DFT results

Within DFT (r2SCAN), tetragonal Fe5Si2B (I4/mcm, #140) is found to have a density ρ of 6.85 g/cm^3, a ΔE vs. competing phases of 45 meV per atom, an energy of cohesion of 5.08 eV atom⁻¹ and a total density of states (TDOS) at E_F of 0.71 per eV per atom. Within DFT (r2SCAN), hexagonal Ti3Co2Ga3 intermetallic (P-62m, #189) is found to have a density ρ of 6.87 g/cm^3, a ΔE vs. competing phases of 42 meV per atom, an energy of cohesion of 4.48 eV atom⁻¹ and a total density of states (TDOS) at E_F of 0.44 per eV per atom. Within DFT (r2SCAN), trigonal RbAlP (rubidium aluminum phosphide) (P-3m1, #164) is found to have a density ρ of 2.54 g/cm^3, a ΔE vs. competing phases of 215 meV per atom, an energy of cohesion of 3.00 eV atom⁻¹ and a total density of states (TDOS) at E_F of 0.14 per eV per atom. Within DFT (r2SCAN), triclinic Co13Ni2 intermetallic (P-1, #2) is found to have a density ρ of 8.93 g/cm^3, a ΔE vs. competing phases of 22 meV per atom, an energy of cohesion of 4.71 eV atom⁻¹ and a total density of states (TDOS) at E_F of 0.89 per eV per atom. triclinic Er2Cu(SeO4)2(TeO3)2 (P-1, #2) was studied in r2SCAN+U, where its density ρ equals 5.98 g/cm^3 and its ΔE vs. competing phases equals 36 meV per atom. Within DFT (r2SCAN), hexagonal Y2O2S is found to have a density ρ of 4.89 g/cm^3 and an energy of cohesion of 6.89 eV atom⁻¹. Measurements on it find a density of 4.9 g/cm³ (hexagonal). Zr2AlN (P63/mmc) was studied in DFT (PBEsol), where its density ρ equals 5.77 g/cm^3, its ΔE vs. competing phases equals 26 meV per atom and its total density of states (TDOS) at E_F equals 0.39 per eV per atom. CaZrSb (P4/nmm) was studied in DFT (r2SCAN), where its density ρ equals 5.23 g/cm^3, its ΔE vs. competing phases equals 17 meV per atom, its energy of cohesion equals 4.35 eV atom⁻¹ and its total density of states (TDOS) at E_F equals 0.27 per eV per atom. hexagonal Dy2OsGa3 intermetallic (P6_3/mmc, #194) was studied in DFT (r2SCAN), where its density ρ equals 10.93 g/cm^3, its ΔE vs. competing phases equals -9 meV per atom and its total density of states (TDOS) at E_F equals 0.38 per eV per atom. Ni12Pt3Al (P4/mmm) was studied in DFT (r2SCAN), where its density ρ equals 11.72 g/cm^3, its ΔE vs. competing phases equals 39 meV per atom, its energy of cohesion equals 4.94 eV atom⁻¹ and its total density of states (TDOS) at E_F equals 1.12 per eV per atom. trigonal Mg2ZnP2 (magnesium zinc phosphide) (P3m1, #156) was studied in DFT (r2SCAN), where its density ρ equals 3.19 g/cm^3, its ΔE vs. competing phases equals 15 meV per atom and its energy of cohesion equals 2.97 eV atom⁻¹. SiAs4Se8 (F-43m) was studied in r2SCAN+rVV10, where its density ρ equals 4.91 g/cm^3, its ΔE vs. competing phases equals 49 meV per atom and its energy of cohesion equals 3.15 eV atom⁻¹. YAl3N4 (P-43m) was studied in DFT (r2SCAN), where its density ρ equals 3.85 g/cm^3, its ΔE vs. competing phases equals 304 meV per atom and its energy of cohesion equals 5.67 eV atom⁻¹. NiAs-type IrSb was studied in DFT (r2SCAN), where its density ρ equals 13.34 g/cm^3, its ΔE vs. competing phases equals 95 meV per atom, its energy of cohesion equals 5.07 eV atom⁻¹ and its total density of states (TDOS) at E_F equals 0.45 per eV per atom. Ru5ZnSi4 (R-3m) was studied in DFT (r2SCAN), where its density ρ equals 9.09 g/cm^3, its ΔE vs. competing phases equals -13 meV per atom, its energy of cohesion equals 5.75 eV atom⁻¹ and its total density of states (TDOS) at E_F equals 0.25 per eV per atom. Within r2SCAN+U, cubic NbV2O7 (niobium vanadium oxide) (Pa-3, #205) is found to have a density ρ of 3.04 g/cm^3, a ΔE vs. competing phases of 52 meV per atom and a total density of states (TDOS) at E_F of 0.30 per eV per atom. FeCo4Ni4 (I4/mmm) was studied in DFT (r2SCAN), where its density ρ equals 9.05 g/cm^3, its ΔE vs. competing phases equals 51 meV per atom, its energy of cohesion equals 4.71 eV atom⁻¹ and its total density of states (TDOS) at E_F equals 0.96 per eV per atom. Within r2SCAN+rVV10, TlSe-type InTe is found to have a density ρ of 6.25 g/cm^3, a ΔE vs. competing phases of 67 meV per atom, an energy of cohesion of 2.93 eV atom⁻¹ and a total density of states (TDOS) at E_F of 0.02 per eV per atom. Measurements on it find a density of 6.29 g/cm³ (298 K). Within DFT (r2SCAN), trigonal MnFe4Ga intermetallic (P3m1, #156) is found to have a density ρ of 8.00 g/cm^3, a ΔE vs. competing phases of 111 meV per atom, an energy of cohesion of 4.11 eV atom⁻¹ and a total density of states (TDOS) at E_F of 0.50 per eV per atom. Within r2SCAN+rVV10, monoclinic KMgPO4·H2O (Pc, #7) is found to have a density ρ of 2.73 g/cm^3 and an energy of cohesion of 4.80 eV atom⁻¹. rhombohedral LiSnCl3 (lithium tin chloride) (R3c, #161) was studied in r2SCAN+rVV10, where its density ρ equals 3.17 g/cm^3, its ΔE vs. competing phases equals 19 meV per atom and its energy of cohesion equals 3.37 eV atom⁻¹. Within DFT (r2SCAN), rhombohedral Ag2GeTeO6 (R3, #146) is found to have a density ρ of 6.60 g/cm^3, a ΔE vs. competing phases of -7 meV per atom and an energy of cohesion of 3.92 eV atom⁻¹. rhombohedral Zn5TeSe4 (R3m, #160) was studied in r2SCAN+rVV10, where its density ρ equals 5.44 g/cm^3, its ΔE vs. competing phases equals 20 meV per atom and its energy of cohesion equals 2.92 eV atom⁻¹. cubic Y3CdN (yttrium cadmium nitride) (Pm-3m, #221) was studied in DFT (r2SCAN), where its density ρ equals 5.82 g/cm^3, its energy of cohesion equals 4.64 eV atom⁻¹ and its total density of states (TDOS) at E_F equals 0.354 per eV per atom.